Calculated properties

optB88-vdW gives a sheet of Sn2SeSO8 (remark: doubtful: it includes the strain energy of another functional's geometry) a mixing enthalpy ΔH$_{mix}$ with respect to SnSO$_{4}$ and SnSeO$_{4}$ in the same 2D structure of 1.911 meV/atom.